r2SCAN+D3(BJ) predicts that Al1 C1 Cl4 Cu1 O1 [P-1, #2] (ε = +1% along [100], all other strain components zero) has a mean distance to the nearest neighbour of 1.848 Å, a shortest distance from Cu to its first shell of neighbours of 1.802 Å and a longest distance from Cu to its first shell of neighbours of 1.802 Å.
r²SCAN gives Au2 Ba2 Zn1 [Immm, #71] (keeping the Ba$_{2}$Rh$_{2}$Zn lattice) a mean distance to the nearest neighbour of 2.863 Å and a mean distance from the Au site to its 2 nearest neighbours of 2.622 Å.
r²SCAN gives Ba3Lu4O9 [R3] (+1.5% uniaxial strain along [1-100], other dimensions held) a mean distance to the nearest neighbour of 2.281 Å, a shortest distance from Ba to its first shell of neighbours of 2.703 Å and a longest distance from Ba to its first shell of neighbours of 2.779 Å.
r2SCAN+D3(BJ) gives Au1 Ga1 S1 Se1 [R3m, #160] (keeping the InGaSSe lattice) a mean distance to the nearest neighbour of 2.413 Å and a mean distance from the Au site to its 4 nearest neighbours of 2.412 Å.
r²SCAN gives ordered In$_{0.6}$Al$_{0.4}$P$_{0.8}$Sb$_{0.2}$ [R3m, #160] (keeping the In$_{3}$Al$_{2}$As$_{4}$Sb lattice) a mean distance to the nearest neighbour of 2.568 Å and a mean distance from the P site to its 4 nearest neighbours of 2.582 Å.
HSE06 gives scheelite-type CaWO$_{4}$ (shear strain of +3.38% between the [110] and [001] directions) a mean distance to the nearest neighbour of 1.885 Å, a shortest distance from W to its first shell of neighbours of 1.778 Å and a longest distance from W to its first shell of neighbours of 1.783 Å.
r²SCAN predicts that Ba1 Ni1 Sn3 [I4mm, #107] ((001)-plane biaxial strain: +2%, cell clamped out of plane) has a mean distance to the nearest neighbour of 2.804 Å, a shortest distance from Ni to its first shell of neighbours of 2.575 Å and a longest distance from Ni to its first shell of neighbours of 2.647 Å.
PBEsol gives As2 In7 Sb5 [R3m, #160] (ε = +1.5% along [11-20], all other strain components zero) a mean distance to the nearest neighbour of 2.750 Å, a shortest distance from Sb to its first shell of neighbours of 2.806 Å and a longest distance from Sb to its first shell of neighbours of 2.843 Å.
r²SCAN predicts that ordered Cd$_{0.375}$Zn$_{0.625}$S [P3m1, #156] (keeping the Mg$_{3}$Zn$_{5}$S$_{8}$ lattice) has a mean distance to the nearest neighbour of 2.341 Å and a mean distance from the Cd site to its 4 nearest neighbours of 2.466 Å.
r²SCAN gives rhombohedral Al4C3 [R-3m] (+1.5% biaxial strain in the (11-20) plane, other dimensions held) a mean distance to the nearest neighbour of 1.980 Å, a shortest distance from C to its first shell of neighbours of 1.937 Å and a longest distance from C to its first shell of neighbours of 2.208 Å.
r²SCAN predicts that InAl4SbAs4 [Imm2] (+1.5% biaxial strain in the (001) plane, other dimensions held) has a mean distance to the nearest neighbour of 2.536 Å, a shortest distance from As to its first shell of neighbours of 2.500 Å and a longest distance from As to its first shell of neighbours of 2.648 Å.
r²SCAN predicts that wurtzite AlAs [P6$_{3}$mc, #186] (ε = +2.4% along [0001], all other strain components zero) has a mean distance to the nearest neighbour of 2.469 Å, a shortest distance from As to its first shell of neighbours of 2.469 Å and a longest distance from As to its first shell of neighbours of 2.506 Å.
r²SCAN gives GaPSSe3 [P1] (+1.5% biaxial strain in the (001) plane, other dimensions held) a mean distance to the nearest neighbour of 2.184 Å, a shortest distance from Se to its first shell of neighbours of 2.219 Å and a longest distance from Se to its first shell of neighbours of 2.434 Å.
r²SCAN predicts that Cd1 Si1 Sr1 [P6$_{3}$/mmc, #194] (keeping the SrZnSi lattice) has a mean distance to the nearest neighbour of 2.760 Å and a mean distance from the Cd site to its 3 nearest neighbours of 2.466 Å.
r²SCAN predicts that As2 Lu1 O8 Sc1 [I-4m2, #119] (shear strain of +3% between the [001] and [100] directions) has a mean distance to the nearest neighbour of 1.767 Å.
r²SCAN gives W2Cu [Fmmm] (on the lattice of W2Ag) a mean distance to the nearest neighbour of 2.717 Å and a mean distance from the Cu site to its 14 nearest neighbours of 2.955 Å.
PBEsol predicts that As4 Co2 La1 Mn2 Y1 [C222, #21] (keeping the LaYMn$_{2}$Co$_{2}$P$_{4}$ lattice) has a mean distance to the nearest neighbour of 2.389 Å and a mean distance from the As site to its 4 nearest neighbours of 2.242 Å.
HSE06 predicts that B1 In3 P4 [Pmm2, #25] (keeping the Ga$_{3}$BP$_{4}$ lattice) has a mean distance to the nearest neighbour of 2.148 Å and a mean distance from the In site to its 4 nearest neighbours of 2.390 Å.
rVV10 predicts that Ti3STe5 [P3m1] (on the lattice of Zr3STe5) has a mean distance to the nearest neighbour of 2.773 Å and a mean distance from the Ti site to its first shell of neighbours of 2.771 Å.
r²SCAN gives Rh1 Sn1 Zn1 [F-43m, #216] (keeping the AgZnSn lattice) a mean distance to the nearest neighbour of 2.747 Å and a mean distance from the Rh site to its 8 nearest neighbours of 2.747 Å.
r²SCAN gives P1 Pd1 Ru1 [P4/nmm, #129] (keeping the CoPdP lattice) a mean distance to the nearest neighbour of 2.210 Å and a mean distance from the Ru site to its 4 nearest neighbours of 2.259 Å.
r²SCAN gives Al1 Ga2 In3 P6 [P-4m2, #115] (keeping the In$_{3}$Ga$_{2}$AlAs$_{6}$ lattice) a mean distance to the nearest neighbour of 2.516 Å and a mean distance from the P site to its 4 nearest neighbours of 2.551 Å.
PBEsol gives Hf1 Zn3 [Pm-3m, #221] (keeping the NbZn$_{3}$ lattice) a mean distance to the nearest neighbour of 2.737 Å and a mean distance from the Hf site to its 12 nearest neighbours of 2.737 Å.
PBEsol predicts that W2CoIr3 [R-3m] (on the lattice of Nb2CoIr3) has a mean distance to the nearest neighbour of 2.578 Å and a mean distance from the W site to its 16 nearest neighbours of 2.973 Å.